DFT results

rhombohedral GeCl<sub>3</sub> [R-3] (under an applied pressure of 1 GPa) was studied in G0W0+BSE, where its lowest direct exciton binding energy equals 1.317 eV, its lowest bright exciton energy equals 5.615 eV, its onset of the high-absorption region (α ≥ 10/μm) equals 5.450 eV, its power reflection coefficient at 589 nm equals 7.413 % and its refractive index n (λ = 589 nm) equals 1.748.
α-perfluoromethane was studied in HSE06+BSE, where its lowest direct exciton binding energy equals 3.401 eV, its lowest bright exciton energy equals 9.595 eV and its BSE refractive index at 589 nm equals 1.340.
Within G0W0+BSE, rhombohedral Sc<sub>3</sub>Al<sub>3</sub>WO<sub>12</sub> [R3] is found to have a lowest direct exciton binding energy of 1.239 eV and a BSE refractive index at 589 nm of 2.158.
trigonal caesium tellurite (Cs<sub>2</sub>TeO<sub>3</sub>) [P321] was studied in evGW+BSE, where its lowest direct exciton binding energy equals 1.843 eV, its lowest bright exciton energy equals 4.633 eV and its BSE refractive index at 589 nm equals 1.706.
As measured, LiKSO4 (P63) has a refractive index of 1.4717 (at 589 nm, along c, 298 K). Within HSE06+BSE, tetragonal LiKSO<sub>4</sub> [I-4] is found to have a lowest direct exciton binding energy of 1.822 eV and a BSE refractive index at 589 nm of 1.520.
trigonal cadmium hexafluorozirconate (CdZrF<sub>6</sub>) [P-31c] ((0001) in-plane biaxial strain of -1.5%) was studied in HSE06+BSE, where its lowest direct exciton binding energy equals 2.150 eV, its lowest bright exciton energy equals 6.034 eV and its BSE refractive index at 589 nm equals 1.549.
Within HSE06+BSE, CaLa2HfO6 [R-3] (remark: doubtful) is found to have a lowest direct exciton binding energy of 0.720 eV, a lowest bright exciton energy of 5.432 eV, an onset of the high-absorption region (α ≥ 10/μm) of 5.326 eV, a power reflection coefficient at 589 nm of 12.76 % and a refractive index n (λ = 589 nm) of 2.111.
orthorhombic C<sub>5</sub>H<sub>3</sub>I<sub>2</sub>N [Fmm2] was studied in G0W0+BSE, where its lowest direct exciton binding energy equals 1.181 eV, its lowest bright exciton energy equals 4.483 eV and its BSE refractive index at 589 nm equals 2.015.
H2TeNF5 [P21] was studied in G0W0+BSE, where its lowest direct exciton binding energy equals 2.730 eV, its lowest bright exciton energy equals 4.054 eV and its BSE refractive index at 589 nm equals 1.501.
tetragonal NaGaGeO<sub>4</sub> [I-4] was studied in HSE06+BSE, where its lowest direct exciton binding energy equals 0.720 eV, its lowest bright exciton energy equals 4.576 eV and its BSE refractive index at 589 nm equals 1.817.
monoclinic C<sub>4</sub>H<sub>8</sub>N<sub>2</sub>O<sub>4</sub> [C2/m] was studied in HSE06+BSE, where its lowest direct exciton binding energy equals 2.839 eV and its lowest bright exciton energy equals 3.511 eV.
langasite-type Ca<sub>3</sub>Ga<sub>3</sub>Si<sub>2</sub>TaO<sub>14</sub> was studied in HSE06+BSE, where its lowest direct exciton binding energy equals 1.103 eV, its lowest bright exciton energy equals 4.838 eV and its BSE refractive index at 589 nm equals 1.892.
Within HSE06+BSE, triclinic Ba<sub>4</sub>Si<sub>2</sub>N<sub>4</sub>Br<sub>2</sub>ICl [P1] (lattice fixed to that of Ba<sub>4</sub>C<sub>2</sub>N<sub>4</sub>Br<sub>2</sub>ICl) is found to have a lowest direct exciton binding energy of 1.334 eV.
Ba2ZnF6 [I4/mmm] (-1% biaxial strain in the (110) plane) was studied in HSE06+BSE, where its lowest direct exciton binding energy equals 1.589 eV, its lowest bright exciton energy equals 7.162 eV and its BSE refractive index at 589 nm equals 1.625.
When unstrained SeO2 (P42/mbc) is measured, the refractive index is 1.76 (at 589 nm). tetragonal selenious anhydride (SeO<sub>2</sub>) [P4<sub>2</sub>/mbc] (-3.6% uniaxial deformation along [100]) was studied in G0W0+BSE, where its lowest direct exciton binding energy equals 0.835 eV, its lowest bright exciton energy equals 4.814 eV, its onset of the high-absorption region (α ≥ 10/μm) equals 4.648 eV, its power reflection coefficient at 589 nm equals 13.26 % and its refractive index n (λ = 589 nm) equals 2.146.
cubic titanium orthosilicate (TiSiO<sub>4</sub>) [F-43m] was studied in G0W0+BSE, where its lowest direct exciton binding energy equals 2.557 eV, its lowest bright exciton energy equals 5.745 eV and its BSE refractive index at 589 nm equals 1.538.